At the DFT (LDA) level, CaCu2Se2 (space group P-3m1) shows an electron band mass of 0.11 m0.
At the DFT-PBEsol level, ScSb2S4Br (space group C2/m) (remark: doubtful: it relaxed to a cell whose proportions differ from the given one's by over 8%) shows an electron band mass of 0.54 m0.
At the DFT-r2SCAN level, Y2HfTiN2O4 (space group C2) shows an electron band mass of 0.87 m0.
According to r²SCAN+SOC, ordered Cs0.5Rb0.5Br2 (space group C2/m) (remark: doubtful) has an electron band mass of 1.11 m0.
At the TASK level, Bi3SbS3Te3 (space group Pm) shows an electron band mass of 0.25 m0.
At the vdW-DF-cx level, K4ZnSb2 (space group R-3m) shows an electron band mass of 0.23 m0.
At the DFT-r2SCAN level, Ga2AlNP2 (space group I-4m2) shows an electron band mass of 0.20 m0.
According to BLYP, Rb4KAgTe2H2 (space group I4/mmm) has an electron band mass of 0.32 m0.
At the rSCAN level, Li2InAlSe4 (space group I-4) shows an electron band mass of 0.29 m0.
According to rVV10, BaTeI (space group Immm) has an electron band mass of 0.32 m0.
At the DFT-HSE06 level, ordered Cs0.5Na0.5H (space group R3m) shows an electron band mass of 0.42 m0.
According to DFT-r2SCAN, K3CuAg2C6 (space group C2/m) has an electron band mass of 0.54 m0.
At the DFT-PBEsol level, TiSiC2 (space group P6_3mc) shows an electron band mass of 0.36 m0.
According to DFT (LDA), K3LuBr6 (space group R3) has an electron band mass of 0.36 m0.
At the rVV10 level, AsS5F (space group P1) shows an electron band mass of 0.78 m0.
At the DFT (LDA) level, Al7PSb6 (space group I-4m2) shows an electron band mass of 0.22 m0.